{"compound": "Re18SeN5", "space_group": "P1", "system": "close pair", "method": "DFT-PBEsol", "shortest distance between the two Se atoms [Å]": 2.870}